Calculated properties

At the LDA+U level, the TiGeO4 (010) surface (Cmmm) (slab thickness = 16.1 Å) shows an electron affinity of 6.5 eV.

At the SCAN level, a sheet of SnBiSbTe4 (R3m) (1 layer) shows an electron affinity of 4.3 eV.

At the r2SCAN level, the Si (100) surface (C2/m) (hydrogen-terminated film, 10.4 Å thick) shows an electron affinity of 3.6 eV.

At the PBE level, the MgZnO2 (010) surface (Pmc21) (slab thickness = 17.0 Å) shows an electron affinity of 4.3 eV.

According to PBEsol, the hexagonal GeO2 (0001) surface (slab thickness = 9.5 Å) has an electron affinity of 4.7 eV.

According to r2SCAN, the ScInN2 (110) surface (P4/mmm) (slab thickness = 9.1 Å) has an electron affinity of 3.5 eV.

At the PBEsol level, the In3GaP4 (11-20) surface (R3m) (slab thickness = 6.1 Å) shows an electron affinity of 4.7 eV.

At the PBE level, the CuPt-ordered In2AsSb (11-20) surface (slab thickness = 11.1 Å) shows an electron affinity of 4.1 eV.